Relaxed structures from a DFT study of the step SiH3CH3(g) → SiH3* + CH3* (at the two atoms of one dimer (bare Si and bare Ge)) on otherwise H-covered Si(001)-2×1

They can include metastable forms, forms that only their symmetry keeps from distorting, and reference structures, such as a clean host or a free molecule. Many lattices were held, and may come from another functional. Learned potentials proposed many of the starting structures, and made any amorphous part.

A slab (1 C, 1 Ge, 52 H and 112 Si atoms), relaxed in r2SCAN+rVV10 with the first 64 atoms held:
166
Lattice="15.3748 0 0 0 15.3748 0 0 0 22" pbc="T T F"
H 1.922 0.789 4.75
H 5.766 0.789 4.75
H 9.609 0.789 4.75
H 13.453 0.789 4.75
H 1.922 3.055 4.75
H 5.766 3.055 4.75
H 9.609 3.055 4.75
H 13.453 3.055 4.75
H 1.922 4.633 4.75
H 5.766 4.633 4.75
H 9.609 4.633 4.75
H 13.453 4.633 4.75
H 1.922 6.899 4.75
H 5.766 6.899 4.75
H 9.609 6.899 4.75
H 13.453 6.899 4.75
H 1.922 8.476 4.75
H 5.766 8.476 4.75
H 9.609 8.476 4.75
H 13.453 8.476 4.75
H 1.922 10.742 4.75
H 5.766 10.742 4.75
H 9.609 10.742 4.75
H 13.453 10.742 4.75
H 1.922 12.32 4.75
H 5.766 12.32 4.75
H 9.609 12.32 4.75
H 13.453 12.32 4.75
H 1.922 14.586 4.75
H 5.766 14.586 4.75
H 9.609 14.586 4.75
H 13.453 14.586 4.75
Si 1.922 1.922 5.718
Si 5.766 1.922 5.718
Si 9.609 1.922 5.718
Si 13.453 1.922 5.718
Si 1.922 5.766 5.718
Si 5.766 5.766 5.718
Si 9.609 5.766 5.718
Si 13.453 5.766 5.718
Si 1.922 9.609 5.718
Si 5.766 9.609 5.718
Si 9.609 9.609 5.718
Si 13.453 9.609 5.718
Si 1.922 13.453 5.718
Si 5.766 13.453 5.718
Si 9.609 13.453 5.718
Si 13.453 13.453 5.718
Si 0 1.922 7.077
Si 3.844 1.922 7.077
Si 7.687 1.922 7.077
Si 11.531 1.922 7.077
Si 0 5.766 7.077
Si 3.844 5.766 7.077
Si 7.687 5.766 7.077
Si 11.531 5.766 7.077
Si 0 9.609 7.077
Si 3.844 9.609 7.077
Si 7.687 9.609 7.077
Si 11.531 9.609 7.077
Si 0 13.453 7.077
Si 3.844 13.453 7.077
Si 7.687 13.453 7.077
Si 11.531 13.453 7.077
Si 3.877 0 8.434
Si 7.654 0 8.433
Si 11.564 0 8.433
Si 15.343 0 8.433
Si 3.876 3.843 8.433
Si 7.654 3.843 8.432
Si 11.563 3.844 8.434
Si 15.342 3.843 8.433
Si 3.878 7.687 8.434
Si 7.657 7.687 8.435
Si 11.565 7.687 8.434
Si 15.342 7.687 8.434
Si 3.876 11.531 8.433
Si 7.654 11.532 8.432
Si 11.563 11.531 8.434
Si 15.342 11.531 8.433
Si 1.922 0 9.707
Si 9.608 0 9.706
Si 1.922 3.844 9.706
Si 9.607 3.845 9.706
Si 1.923 7.687 9.706
Si 9.612 7.687 9.709
Si 1.922 11.531 9.706
Si 9.607 11.531 9.706
Si 5.766 0 9.875
Si 13.454 0 9.873
Si 5.765 3.843 9.872
Si 13.453 3.843 9.874
Si 5.767 7.688 9.875
Si 13.453 7.687 9.876
Si 5.765 11.532 9.872
Si 13.454 11.532 9.873
Si 1.922 1.922 11.021
Si 9.608 1.922 11.019
Si 1.923 5.765 11.021
Si 9.61 5.765 11.023
Si 1.923 9.609 11.021
Si 9.61 9.61 11.022
Si 1.922 13.453 11.021
Si 9.608 13.453 11.019
Si 5.766 1.922 11.275
Si 13.454 1.921 11.275
Si 5.77 5.763 11.273
Si 13.456 5.764 11.276
Si 5.77 9.613 11.273
Si 13.456 9.611 11.275
Si 5.766 13.452 11.275
Si 13.454 13.454 11.275
Si 0.11 1.922 12.514
Si 3.735 1.922 12.513
Si 7.798 1.923 12.514
Si 11.421 1.918 12.511
Si 11.424 5.749 12.507
Si 0.112 5.765 12.516
Si 3.738 5.763 12.51
Si 7.798 5.773 12.516
Si 0.112 9.609 12.515
Si 3.738 9.612 12.51
Si 7.799 9.603 12.515
Si 11.424 9.627 12.506
Si 0.11 13.453 12.514
Si 3.735 13.453 12.513
Si 7.798 13.452 12.514
Si 11.422 13.458 12.51
Si 0.719 0 13.731
Si 3.126 0 13.731
Si 8.406 0 13.731
Si 10.813 0 13.73
Si 0.719 3.843 13.733
Si 3.127 3.844 13.731
Si 8.408 3.846 13.73
Si 10.817 3.835 13.73
Si 0.725 7.688 13.731
Si 3.132 7.687 13.724
Si 0.719 11.531 13.732
Si 3.126 11.531 13.731
Si 8.409 11.53 13.729
Si 10.817 11.541 13.73
Si 8.36 7.688 13.767
Ge 10.813 7.688 13.777
H 0.185 0 15.126
H 3.661 0.001 15.125
H 7.872 0 15.125
H 11.349 0.001 15.123
H 0.185 3.843 15.127
H 3.662 3.845 15.124
H 7.876 3.839 15.126
H 11.353 3.834 15.124
H 0.207 7.688 15.13
H 3.666 7.688 15.119
H 0.183 11.529 15.126
H 3.662 11.53 15.124
H 7.877 11.534 15.125
H 11.353 11.543 15.123
H 6.58 7.698 15.503
C 7.674 7.688 15.522
H 13.121 7.599 16.005
Si 11.64 7.7 15.999
H 7.997 6.797 16.065
H 8.013 8.571 16.072
H 11.24 8.96 16.676
H 11.076 6.555 16.759

A slab (1 C, 1 Ge, 52 H and 112 Si atoms), relaxed in rev-vdW-DF2 with the first 64 atoms held:
166
Lattice="15.3748 0 0 0 15.3748 0 0 0 22" pbc="T T F"
H 1.922 0.789 4.75
H 5.766 0.789 4.75
H 9.609 0.789 4.75
H 13.453 0.789 4.75
H 1.922 3.055 4.75
H 5.766 3.055 4.75
H 9.609 3.055 4.75
H 13.453 3.055 4.75
H 1.922 4.633 4.75
H 5.766 4.633 4.75
H 9.609 4.633 4.75
H 13.453 4.633 4.75
H 1.922 6.899 4.75
H 5.766 6.899 4.75
H 9.609 6.899 4.75
H 13.453 6.899 4.75
H 1.922 8.476 4.75
H 5.766 8.476 4.75
H 9.609 8.476 4.75
H 13.453 8.476 4.75
H 1.922 10.742 4.75
H 5.766 10.742 4.75
H 9.609 10.742 4.75
H 13.453 10.742 4.75
H 1.922 12.32 4.75
H 5.766 12.32 4.75
H 9.609 12.32 4.75
H 13.453 12.32 4.75
H 1.922 14.586 4.75
H 5.766 14.586 4.75
H 9.609 14.586 4.75
H 13.453 14.586 4.75
Si 1.922 1.922 5.718
Si 5.766 1.922 5.718
Si 9.609 1.922 5.718
Si 13.453 1.922 5.718
Si 1.922 5.766 5.718
Si 5.766 5.766 5.718
Si 9.609 5.766 5.718
Si 13.453 5.766 5.718
Si 1.922 9.609 5.718
Si 5.766 9.609 5.718
Si 9.609 9.609 5.718
Si 13.453 9.609 5.718
Si 1.922 13.453 5.718
Si 5.766 13.453 5.718
Si 9.609 13.453 5.718
Si 13.453 13.453 5.718
Si 0 1.922 7.077
Si 3.844 1.922 7.077
Si 7.687 1.922 7.077
Si 11.531 1.922 7.077
Si 0 5.766 7.077
Si 3.844 5.766 7.077
Si 7.687 5.766 7.077
Si 11.531 5.766 7.077
Si 0 9.609 7.077
Si 3.844 9.609 7.077
Si 7.687 9.609 7.077
Si 11.531 9.609 7.077
Si 0 13.453 7.077
Si 3.844 13.453 7.077
Si 7.687 13.453 7.077
Si 11.531 13.453 7.077
Si 3.877 0 8.444
Si 7.654 0 8.443
Si 11.564 0 8.444
Si 15.342 0 8.443
Si 3.876 3.843 8.443
Si 7.654 3.843 8.442
Si 11.563 3.844 8.444
Si 15.342 3.843 8.443
Si 3.878 7.687 8.444
Si 7.657 7.687 8.445
Si 11.565 7.687 8.444
Si 15.342 7.687 8.444
Si 3.876 11.532 8.443
Si 7.654 11.532 8.442
Si 11.563 11.531 8.444
Si 15.342 11.532 8.443
Si 1.922 0 9.727
Si 9.609 0 9.726
Si 1.922 3.844 9.726
Si 9.607 3.844 9.726
Si 1.923 7.687 9.726
Si 9.612 7.688 9.729
Si 1.922 11.531 9.726
Si 9.607 11.531 9.726
Si 5.766 0 9.893
Si 13.454 0 9.891
Si 5.765 3.842 9.889
Si 13.454 3.843 9.891
Si 5.767 7.688 9.893
Si 13.453 7.687 9.894
Si 5.765 11.533 9.889
Si 13.454 11.531 9.891
Si 9.609 13.453 11.05
Si 1.922 1.922 11.051
Si 9.609 1.922 11.05
Si 1.922 5.766 11.051
Si 9.609 5.764 11.052
Si 1.923 9.609 11.051
Si 9.61 9.611 11.052
Si 1.922 13.453 11.051
Si 5.766 1.923 11.3
Si 13.454 1.922 11.3
Si 5.769 5.762 11.297
Si 13.456 5.764 11.302
Si 5.769 9.613 11.297
Si 13.456 9.611 11.302
Si 5.766 13.453 11.3
Si 13.454 13.453 11.3
Si 11.426 5.748 12.545
Si 3.741 5.763 12.548
Si 3.741 9.612 12.548
Si 11.426 9.627 12.546
Si 11.424 13.458 12.549
Si 0.107 1.922 12.552
Si 3.738 1.922 12.552
Si 7.795 1.923 12.553
Si 11.424 1.917 12.55
Si 0.109 5.766 12.555
Si 7.794 5.771 12.552
Si 0.109 9.609 12.554
Si 7.795 9.604 12.551
Si 0.107 13.453 12.552
Si 3.738 13.453 12.552
Si 7.795 13.453 12.553
Si 0.714 0 13.783
Si 3.131 0 13.783
Si 8.401 0 13.783
Si 10.817 0 13.782
Si 0.715 3.844 13.784
Si 3.132 3.844 13.783
Si 8.403 3.846 13.781
Si 10.82 3.835 13.782
Si 0.723 7.688 13.783
Si 3.138 7.688 13.775
Si 8.347 7.688 13.814
Ge 10.813 7.687 13.833
Si 0.715 11.531 13.784
Si 3.132 11.531 13.782
Si 8.404 11.53 13.781
Si 10.821 11.541 13.782
H 0.169 0 15.186
H 3.677 0.001 15.186
H 7.855 0 15.187
H 11.365 0 15.185
H 0.17 3.843 15.188
H 3.68 3.846 15.185
H 7.861 3.842 15.187
H 11.367 3.836 15.186
H 0.193 7.688 15.192
H 3.686 7.688 15.179
H 0.169 11.53 15.187
H 3.679 11.53 15.185
H 7.861 11.533 15.186
H 11.367 11.544 15.185
H 6.535 7.689 15.541
C 7.638 7.688 15.574
H 7.966 6.793 16.127
H 13.151 7.601 16.059
Si 11.658 7.692 16.065
H 7.968 8.583 16.128
H 11.1 6.527 16.822
H 11.248 8.955 16.754

A slab (1 C, 1 Ge, 52 H and 112 Si atoms), relaxed in PBEsol with the first 64 atoms held:
166
Lattice="15.3748 0 0 0 15.3748 0 0 0 22" pbc="T T F"
H 1.922 0.789 4.75
H 5.766 0.789 4.75
H 9.609 0.789 4.75
H 13.453 0.789 4.75
H 1.922 3.055 4.75
H 5.766 3.055 4.75
H 9.609 3.055 4.75
H 13.453 3.055 4.75
H 1.922 4.633 4.75
H 5.766 4.633 4.75
H 9.609 4.633 4.75
H 13.453 4.633 4.75
H 1.922 6.899 4.75
H 5.766 6.899 4.75
H 9.609 6.899 4.75
H 13.453 6.899 4.75
H 1.922 8.476 4.75
H 5.766 8.476 4.75
H 9.609 8.476 4.75
H 13.453 8.476 4.75
H 1.922 10.742 4.75
H 5.766 10.742 4.75
H 9.609 10.742 4.75
H 13.453 10.742 4.75
H 1.922 12.32 4.75
H 5.766 12.32 4.75
H 9.609 12.32 4.75
H 13.453 12.32 4.75
H 1.922 14.586 4.75
H 5.766 14.586 4.75
H 9.609 14.586 4.75
H 13.453 14.586 4.75
Si 1.922 1.922 5.718
Si 5.766 1.922 5.718
Si 9.609 1.922 5.718
Si 13.453 1.922 5.718
Si 1.922 5.766 5.718
Si 5.766 5.766 5.718
Si 9.609 5.766 5.718
Si 13.453 5.766 5.718
Si 1.922 9.609 5.718
Si 5.766 9.609 5.718
Si 9.609 9.609 5.718
Si 13.453 9.609 5.718
Si 1.922 13.453 5.718
Si 5.766 13.453 5.718
Si 9.609 13.453 5.718
Si 13.453 13.453 5.718
Si 0 1.922 7.077
Si 3.844 1.922 7.077
Si 7.687 1.922 7.077
Si 11.531 1.922 7.077
Si 0 5.766 7.077
Si 3.844 5.766 7.077
Si 7.687 5.766 7.077
Si 11.531 5.766 7.077
Si 0 9.609 7.077
Si 3.844 9.609 7.077
Si 7.687 9.609 7.077
Si 11.531 9.609 7.077
Si 0 13.453 7.077
Si 3.844 13.453 7.077
Si 7.687 13.453 7.077
Si 11.531 13.453 7.077
Si 3.879 0 8.433
Si 7.652 0 8.432
Si 11.566 0 8.433
Si 15.34 0 8.433
Si 3.878 3.843 8.432
Si 7.652 3.843 8.432
Si 11.564 3.844 8.434
Si 15.34 3.844 8.433
Si 3.88 7.687 8.433
Si 7.655 7.687 8.435
Si 11.567 7.687 8.433
Si 15.34 7.687 8.434
Si 3.878 11.531 8.432
Si 7.652 11.532 8.432
Si 11.564 11.531 8.434
Si 15.34 11.531 8.433
Si 1.922 0 9.705
Si 9.609 0 9.704
Si 1.922 3.844 9.704
Si 9.607 3.846 9.706
Si 1.923 7.687 9.704
Si 9.612 7.687 9.707
Si 1.922 11.531 9.704
Si 9.607 11.53 9.706
Si 5.766 0 9.875
Si 13.454 0 9.874
Si 5.765 3.843 9.873
Si 13.453 3.844 9.875
Si 5.767 7.687 9.876
Si 13.453 7.687 9.876
Si 5.765 11.532 9.873
Si 13.453 11.531 9.875
Si 1.922 1.922 11.02
Si 9.609 1.922 11.019
Si 1.923 5.766 11.02
Si 9.61 5.767 11.024
Si 1.923 9.609 11.02
Si 9.61 9.608 11.023
Si 1.922 13.453 11.021
Si 9.609 13.453 11.019
Si 5.766 1.922 11.273
Si 13.454 1.921 11.273
Si 5.77 5.763 11.273
Si 13.455 5.765 11.276
Si 5.77 9.612 11.273
Si 13.455 9.61 11.275
Si 5.766 13.453 11.273
Si 13.454 13.453 11.273
Si 0.109 1.921 12.511
Si 3.736 1.921 12.51
Si 7.796 1.922 12.51
Si 11.423 1.917 12.508
Si 0.111 5.765 12.512
Si 3.739 5.763 12.507
Si 7.798 5.776 12.515
Si 11.424 5.751 12.508
Si 0.111 9.609 12.511
Si 3.739 9.611 12.507
Si 7.798 9.6 12.515
Si 11.424 9.624 12.507
Si 0.109 13.453 12.511
Si 3.736 13.453 12.51
Si 7.797 13.453 12.51
Si 11.423 13.458 12.508
Si 0.723 0 13.725
Si 3.123 0 13.724
Si 8.409 0 13.724
Si 10.809 0 13.724
Si 0.723 3.843 13.725
Si 3.123 3.844 13.723
Si 8.412 3.845 13.72
Si 10.812 3.834 13.722
Si 0.727 7.687 13.724
Si 3.127 7.687 13.718
Si 0.724 11.531 13.725
Si 3.123 11.53 13.723
Si 8.412 11.53 13.72
Si 10.812 11.541 13.722
Si 8.359 7.688 13.773
Ge 10.809 7.687 13.782
H 0.19 0 15.134
H 3.656 0.001 15.133
H 7.876 0 15.133
H 11.344 0.001 15.132
H 0.191 3.843 15.134
H 3.657 3.845 15.132
H 7.882 3.838 15.131
H 11.344 3.834 15.132
H 0.199 7.687 15.135
H 3.664 7.688 15.127
H 0.191 11.53 15.134
H 3.658 11.53 15.132
H 7.883 11.536 15.131
H 11.344 11.542 15.132
H 6.562 7.69 15.504
C 7.665 7.688 15.529
H 13.143 7.609 16.002
Si 11.646 7.699 16.004
H 7.999 6.792 16.078
H 8.001 8.583 16.079
H 11.238 8.967 16.693
H 11.09 6.537 16.77
